Simulation summary

- Ti8C5 (titanium carbide) (No. 166), Zr replacing Ti (Zr_{Ti}) (4-fold site), 12.5% Zr doping: TPSS D(E) averaged from about 0.4 eV below to about 0.4 eV above E_F 0.520 states/eV per atom
- intermetallic TiMn3Ir2Al2 (No. 115), W replacing Ti (W_{Ti}), 1-in-4 replacement: PBEsol (remark: doubtful) D(E) averaged from about 0.4 eV below to about 0.4 eV above E_F 0.525 states/eV per atom, degree of spin polarisation around E_F 65.79 %, total spin moment per cell 6.177 Bohr magnetons, maximum local spin moment 2.677 Bohr magnetons
- intermetallic V2Pt3 (No. 139), neutral interstitial C (C_{i}), 25 atoms/cell: HSE06 D(E) averaged from about 0.4 eV below to about 0.4 eV above E_F 0.516 states/eV per atom
- Ba5Al5Si (barium aluminum silicide) (No. 187), neutral missing Al atom (v_{Al}) (3-fold site), 44 atoms/cell: HSE06 (remark: doubtful) D(E) averaged from about 0.4 eV below to about 0.4 eV above E_F 0.326 states/eV per atom
- Ga3AlP2Sb2 (No. 160), Ge replacing Ga (Ge_{Ga}) (site 1 of 3), 1-in-12 replacement: r²SCAN D(E) averaged from about 0.4 eV below to about 0.4 eV above E_F 0.092 states/eV per atom
- intermetallic W7Mo5 (No. 65): r²SCAN D(E) averaged from about 0.4 eV below to about 0.4 eV above E_F 0.512 states/eV per atom
- VPt2Se4Te2 (C2/m), neutral V-on-Te antisite, 27-atom cell: HSE06+D3(BJ) D(E) averaged from about 0.4 eV below to about 0.4 eV above E_F 0.190 states/eV per atom, degree of spin polarisation around E_F 18.18 %, total spin moment per cell 7.381 Bohr magnetons, maximum local spin moment 2.044 Bohr magnetons
- TiMoSi (titanium molybdenum silicide) (No. 62), vanadium replacing Mo, 1-in-8 replacement: r²SCAN D(E) averaged from about 0.4 eV below to about 0.4 eV above E_F 0.442 states/eV per atom
- ThIrSi3 (I4mm): PBEsol D(E) averaged from about 0.4 eV below to about 0.4 eV above E_F 0.404 states/eV per atom
- RhPt3Zn4 (P4/mmm): r²SCAN D(E) averaged from about 0.4 eV below to about 0.4 eV above E_F 0.234 states/eV per atom
- Hf2ZrNbS8 (hafnium zirconium niobium sulfide) (No. 6), neutral native S interstitial (S_{i}), 24 atoms/cell: rVV10 D(E) averaged from about 0.4 eV below to about 0.4 eV above E_F 0.192 states/eV per atom
- Sn6GeSi3 (No. 1), neutral Si on the Sn site (Si_{Sn}) (site 4 of 6), 30 atoms/cell: PBEsol D(E) averaged from about 0.4 eV below to about 0.4 eV above E_F 0.152 states/eV per atom
- CoPdSb2 (P-3m1): LDA (VWN) D(E) averaged from about 0.4 eV below to about 0.4 eV above E_F 0.642 states/eV per atom
- La3Au2Ag3 (P-62m), neutral O interstitial, 24-atom cell: r²SCAN D(E) averaged from about 0.4 eV below to about 0.4 eV above E_F 0.672 states/eV per atom
- NbMo5Pt2 (P-4m2): GAM D(E) averaged from about 0.4 eV below to about 0.4 eV above E_F 1.095 states/eV per atom
- intermetallic Sc4AuZnGa2 (No. 166), Cu replacing Zn (Cu_{Zn}), 1-in-4 replacement: HSEsol D(E) averaged from about 0.4 eV below to about 0.4 eV above E_F 0.441 states/eV per atom